Calculated properties

crystal  system  functional  remark  result
4H-carborundum  Cd_Si center, 4H polytype, charge 0, spin 1, on the hexagonal site of Si, about Cs symmetry, nucleus: C with 4 Si at 1.88 to 1.89 Å, 2.89 Å from the atom with the most spin, mean of 2 alike  r2SCAN on HSE06 geometries  in a test radical the isotropic part was over 25% off the all-electron value  carbon-13 contact hyperfine coupling 8.31 MHz; ¹³C anisotropic hyperfine parameter b (A∥ = a + 2b) 4.33 MHz
cubic diamond (carbon)  (O_C + B_C) complex, charge 0, spin 1/2, about Cs symmetry, nucleus: C with 4 C at 1.53 to 1.55 Å, 2.32 Å from the atom with the most spin, mean of 2 alike  HSE06  -  carbon-13 contact hyperfine coupling 41.8 MHz; ¹³C anisotropic hyperfine parameter b (A∥ = a + 2b) 4.59 MHz; spin density integrated over the atom's Voronoi cell 0.039 electrons; N_s↑ − N_s↓ in the atom's PAW sphere 0.006 electrons; integrated p spin density inside the atomic PAW sphere 0.021 electrons